Q: What does ωB97M-V//ωB97X-D3(BJ) give for the gas-phase dissociative ionization e⁻ + ZrCpCl2 → ZrCpCl⁺ + Cl + 2 e⁻ (remark: not checked against measurements)?
A: The 0 K thermochemical threshold energy is 11.38 eV.

Task: estimate the PBE0-D3(BJ)//ωB97X-D3(BJ) result for the process e⁻ + HfF(NH$_{3}$) → HfF⁻ + NH$_{3}$ (DEA, gas phase) (remark: not checked against measurements).
Answer: 0 K thermochemical threshold energy 0.73 eV

Task: estimate the CCSD(T)//ωB97X-D3(BJ) result for gas-phase negative ion formation via e⁻ + SiH$_{2}$ClI → SiH$_{2}$Cl + I⁻ (remark: not checked against measurements).
Answer: 0 K thermochemical threshold energy 0.18 eV

Q: What does r²SCAN-D4//ωB97X-D3(BJ) give for gas-phase negative ion formation via e⁻ + CoCl$_{2}$(NH$_{3}$) → CoCl(NH$_{3}$)⁻ + Cl (remark: not checked against measurements; a ground state's spin is unsure)?
A: The 0 K thermochemical threshold energy is 3.24 eV.

Task: estimate the PBE0-D3(BJ)//ωB97X-D3(BJ) result for the Rh(NH2)⁻ + Cl dissociation channel of electron attachment to an isolated RhCl(NH2) molecule (remark: not checked against measurements; a ground state's spin is unsure).
Answer: 0 K thermochemical threshold energy 2.70 eV

Task: estimate the B2GP-PLYP-D3(BJ)//ωB97X-D3(BJ) result for the gas-phase ion-pair formation e⁻ + NHCl2 → NHCl⁺ + Cl⁻ + e⁻ (remark: not checked against measurements; a ground state's spin is unsure).
Answer: 0 K thermochemical threshold energy 8.82 eV

Task: estimate the ωB97M-V//ωB97X-D3(BJ) result for the gas-phase ion-pair dissociation e⁻ + SiFCl$_{2}$I → SiFCl$_{2}$⁺ + I⁻ + e⁻ (remark: not checked against measurements).
Answer: 0 K thermochemical threshold energy 8.30 eV

Task: estimate the ωB97M-V//ωB97X-D3(BJ) result for the gas-phase dissociative ionization e⁻ + StBu → tBu⁺ + S + 2 e⁻ (parent molecule: tert-butanethiyl radical) (remark: not checked against measurements).
Answer: 0 K thermochemical threshold energy 9.60 eV

Task: estimate the CCSD(T)//ωB97X-D3(BJ) result for the gas-phase dissociative electron attachment e⁻ + Nb(NH2)4 → Nb(NH2)3 + NH2⁻ (remark: not checked against measurements).
Answer: 0 K thermochemical threshold energy 3.25 eV

Task: estimate the CCSD(T)//ωB97X-D3(BJ) result for the gas-phase ion-pair formation e⁻ + SiH3(NEtMe) → SiH3⁻ + NEtMe⁺ (rearranged) + e⁻ (remark: not checked against measurements).
Answer: 0 K thermochemical threshold energy 7.65 eV

Q: What does r²SCAN-D4//ωB97X-D3(BJ) give for dissociative ionization of gaseous InCl$_{3}$(PH$_{3}$) into InCl$_{2}$(PH$_{3}$) + Cl⁺ + 2 e⁻ by electron impact (remark: not checked against measurements)?
A: The 0 K thermochemical threshold energy is 16.87 eV.

Q: What does CCSD(T)//ωB97X-D3(BJ) give for the gas-phase dissociative ionization e⁻ + SiF4(NH3) → SiF4 + NH3⁺ + 2 e⁻ (remark: not checked against measurements)?
A: The 0 K thermochemical threshold energy is 10.40 eV.

Task: estimate the ωB97M-V//ωB97X-D3(BJ) result for the gas-phase dissociative electron attachment e⁻ + BH2Ph → BH2 + Ph⁻ (remark: not checked against measurements).
Answer: 0 K thermochemical threshold energy 4.07 eV

Task: estimate the B2GP-PLYP-D3(BJ)//ωB97X-D3(BJ) result for gas-phase negative ion formation via e⁻ + SiF$_{2}$(NH$_{2}$) → SiF(NH$_{2}$) + F⁻ (remark: not checked against measurements).
Answer: 0 K thermochemical threshold energy 1.19 eV

Q: What does r²SCAN-D4//ωB97X-D3(BJ) give for the gas-phase ion-pair formation e⁻ + AlMe(O2CH) → Al(O2CH)⁺ + CH3⁻ + e⁻ (remark: not checked against measurements)?
A: The 0 K thermochemical threshold energy is 10.17 eV.

Q: What does PBE0-D3(BJ)//ωB97X-D3(BJ) give for the gas-phase dissociative ionization e⁻ + SiCl2(OEt) → SiCl(OEt)⁺ + Cl + 2 e⁻ (remark: not checked against measurements)?
A: The 0 K thermochemical threshold energy is 11.68 eV.